{"formula": "Hf3CN2", "sg": "C2/m", "xc": "PET-OMAD-S (machine-learned potential)", "bulk modulus [GPa]": 252}
{"formula": "Ta3CrVC5", "sg": "R3m", "xc": "PET-OMat-S (machine-learned potential)", "bulk modulus [GPa]": 275}
{"formula": "CrFeB8", "sg": "C2/m", "xc": "PET-OMat-S (machine-learned potential)", "bulk modulus [GPa]": 267}
{"formula": "ScCu2InO4", "sg": "P-3m1", "xc": "DFT-PBE", "bulk modulus [GPa]": 127}
{"formula": "TaTiMo2", "sg": "P2/m", "xc": "EAM (force field)", "bulk modulus [GPa]": 196}
{"formula": "Ca2TiMnO6", "sg": "Fm-3m", "case": "using the Sr2TiMnO6 cell parameters", "xc": "DFT-PBEsol", "bulk modulus [GPa]": 159}
{"formula": "MgIn2SbP", "sg": "P63mc", "xc": "DFT-PBE", "bulk modulus [GPa]": 43}
{"formula": "ZrMoCu6", "sg": "Pmm2", "xc": "EAM (force field)", "bulk modulus [GPa]": 97}
{"formula": "Ga2AlP2Sb", "sg": "Cm", "xc": "PET-MAD-S 1.6 (machine-learned potential)", "bulk modulus [GPa]": 68}
{"formula": "V4WCN4", "sg": "P3m1", "xc": "PET-OMat-S (machine-learned potential)", "bulk modulus [GPa]": 335}
{"formula": "Ni", "sg": "Fm-3m", "xc": "DFT-r2SCAN", "bulk modulus [GPa]": 227, "experimental value": "bulk modulus = 176 GPa (polycrystal, annealed, commercial purity)"}
{"formula": "YAlGa4N6", "sg": "Cm", "xc": "SevenNet-l3i5 (machine-learned potential)", "bulk modulus [GPa]": 154}
{"formula": "HfZr5N6", "sg": "C2/m", "xc": "DFT-PBEsol", "bulk modulus [GPa]": 272}
{"formula": "SnPb2SiO8", "sg": "Cmm2", "xc": "SevenNet-0+D3(BJ) (machine-learned potential)", "bulk modulus [GPa]": 153}
{"formula": "NbHfO4", "sg": "Cmmm", "xc": "PET-OMat-S (machine-learned potential)", "bulk modulus [GPa]": 208}
{"formula": "Sc4AlN5", "sg": "Immm", "xc": "DFT-PBEsol", "bulk modulus [GPa]": 218}